Computed values

ordered Ga2S2Te0.5Se0.5 (space group Imm2) / DFT (LDA) / theoretical E_gap: 1.87 eV